{"formula": "SiO2 (amorphous, densified)", "case": "one triplet O2 molecule, bottleneck of the migration path in one cell (ring of 8 Si, 8 O), centred 1.65 Å from the nearest unperturbed host atom, with a shortest contact of 2.43 Å between O and O", "xc": "r²SCAN on r²SCAN+rVV10 geometries", "remark": "not checked against measurements; the glass is a bond-switching model; the search can miss sites where the gas takes an electron or reacts", "barrier to permeation (highest point of the easiest path through the glass, relative to the free gas) [eV]": 1.54, "barrier to diffusion (highest point of the easiest path through the glass, relative to the lowest site) [eV]": 1.53}